Formula	Space group	Case	Method	Remark	Result
intermetallic Mg<sub>2</sub>RhAl	P6<sub>3</sub>/mmc, no. 194	-	DFT (r2SCAN)	-	electronic DOS in a window of about ±0.2 eV centered on the Fermi energy 0.540 states/eV per atom; modulus of rigidity (Hill average) 38.63 GPa; Young's modulus (Voigt–Reuss–Hill average) 101.1 GPa; C<sub>11</sub> 160.1 GPa; C<sub>12</sub> 82.76 GPa; C<sub>13</sub> 60.59 GPa
titanium tin platinum telluride TiSnPtTe<sub>6</sub>	Cm, no. 8	-	vdW-DF3-opt1	-	electronic DOS in a window of about ±0.2 eV centered on the Fermi energy 0.386 states/eV per atom
Cu<sub>2</sub>HgS<sub>2</sub>SnTe<sub>2</sub>	Fmm2, no. 42	-	SCAN+rVV10	-	electronic DOS in a window of about ±0.2 eV centered on the Fermi energy 0.088 states/eV per atom
lead indium nitride PbInN	P4/nmm, no. 129	-	hybrid DFT (HSE06)	-	electronic DOS in a window of about ±0.2 eV centered on the Fermi energy 0.243 states/eV per atom
FePd2Al3	P4/mmm	-	DFT (PBEsol)	-	electronic DOS in a window of about ±0.2 eV centered on the Fermi energy 0.476 states/eV per atom; modulus of rigidity (Hill average) 75.57 GPa; Young's modulus (Voigt–Reuss–Hill average) 198.6 GPa; C<sub>11</sub> 269.6 GPa; C<sub>12</sub> 116.7 GPa; C<sub>13</sub> 154.8 GPa
Ga<sub>2</sub>In<sub>2</sub>PSb<sub>3</sub>	R-3m, no. 166	-	DFT (PBEsol)	doubtful	electronic DOS in a window of about ±0.2 eV centered on the Fermi energy 0.495 states/eV per atom
intermetallic Co<sub>4</sub>InNi	P-6m2, no. 187	-	hybrid DFT (HSE06)	-	electronic DOS in a window of about ±0.2 eV centered on the Fermi energy 0.286 states/eV per atom; spin polarization near the Fermi level -10.97 %; largest atomic spin magnetic moment 2.278 μ_B
intermetallic W<sub>2</sub>Ru<sub>5</sub>	R-3m, no. 166	under biaxial strain of +2.4% in the (0001) plane	vdW-DF3-opt1	-	electronic DOS in a window of about ±0.2 eV centered on the Fermi energy 1.153 states/eV per atom
WAs<sub>2</sub> (tungsten diarsenide)	Cmc2<sub>1</sub>, no. 36	-	hybrid DFT (HSE06)	-	electronic DOS in a window of about ±0.2 eV centered on the Fermi energy 0.118 states/eV per atom
AlPd6Te	P4/mmm	-	DFT (r2SCAN)	-	electronic DOS in a window of about ±0.2 eV centered on the Fermi energy 0.514 states/eV per atom; modulus of rigidity (Hill average) 45.05 GPa; Young's modulus (Voigt–Reuss–Hill average) 123.5 GPa; C<sub>11</sub> 208.6 GPa; C<sub>12</sub> 138.8 GPa; C<sub>13</sub> 136.2 GPa
C<sub>4</sub>NTi<sub>5</sub>	Immm, no. 71	+2.25% biaxial strain in (010), no Poisson relaxation	DFT (r2SCAN)	-	electronic DOS in a window of about ±0.2 eV centered on the Fermi energy 0.188 states/eV per atom; ΔE vs. the undeformed cell 19.44 meV/atom; avg. in-plane stress (+ = tension) 13.30 GPa
Mg2CoSn	P63/mmc	-0.5% biaxial strain in the (0001) plane	DFT (r2SCAN)	-	electronic DOS in a window of about ±0.2 eV centered on the Fermi energy 0.531 states/eV per atom; ΔE vs. the undeformed cell 0.535 meV/atom; avg. in-plane stress (+ = tension) -1.171 GPa